| crystal | symmetry | theory | ΔHf [eV atom⁻¹] | observed |
|---|---|---|---|---|
| Ho3BiO3 | C2/m | r²SCAN | -3.10 | - |
| alpha-SnS | Pnma | HSE | -0.44 | formation enthalpy = -100 kJ/mol (298 K) |
| Hg9O | R-3m | r2SCAN+rVV10 | -0.05 | - |
| LiGa2Al2 | I4/mmm | r²SCAN | -0.15 | - |
| Li4ReRhSi2 | R3m | r²SCAN | -0.37 | - |
| Ga2HfSe4 | P-3m1 | r2SCAN+D4 | -1.05 | - |
| MgSn2F6 | Fm-3m | r2SCAN+rVV10 | -2.67 | - |
| Li2GeS3 | C2/m | r²SCAN | -0.91 | - |
| CaTl2Bi2Se2 | R-3m | r2SCAN+rVV10 | -0.81 | - |
| BaMg4Sb2Te2 | R-3m | rev-vdW-DF2 | -0.79 | - |
| Rb3(CO3)F | R-3c | r²SCAN | -2.12 | - |
| chalcopyrite NaPN2 | I-42d | HSE | -0.70 | - |